Simulation summary

[r2SCAN] Σ49 (853)[-111] symmetric tilt grain boundary in fcc Al (remark: not checked against measurements): work of separation of the interface = 1.54 J m⁻²
[scalar-relativistic Hartree-Fock] Co–Y pair (neutral atoms, isolated), lowest electronic state found, relative to the separate atoms (remark: not checked against measurements): E_int at R = 0.6 Å = 955.6 eV, E_int at R = 0.7 Å = 537.1 eV, E_int at R = 0.8 Å = 298.6 eV, E_int at R = 0.9 Å = 172.9 eV, E_int at R = 1 Å = 104.1 eV, E_int at R = 1.1 Å = 64.56 eV
[LAK] Co2Si2Zr (I4/mmm, no. 139) (remark: not checked against measurements): ballistic conductance per unit area across the (001) plane = 0.700 ×10¹⁵ S/m², ballistic conductance per unit area across the (100) plane = 0.485 ×10¹⁵ S/m², ballistic conductance per unit area across the (110) plane = 0.464 ×10¹⁵ S/m², ballistic conductance per unit area across the (101) plane = 0.517 ×10¹⁵ S/m², ballistic conductance per unit area across the (111) plane = 0.492 ×10¹⁵ S/m², average Sharvin conductance per unit area over all plane orientations = 0.562 ×10¹⁵ S/m²
[r2SCAN+rVV10] isolated slab with 8 metal-atom layers built from bulk P21/c ZrO2 in the (001) orientation, in-plane lattice relaxed, with areas as cut, bare (remark: not checked against measurements): eff. coordination no., cation layer 1 from the surface, avg. of both faces = 4.9, eff. coordination no., cation layer 2 from the surface, avg. of both faces = 6.1, eff. coordination no., cation layer 3 from the surface, avg. of both faces = 6.4, eff. coordination no., cation layer 4 from the surface, avg. of both faces = 6.5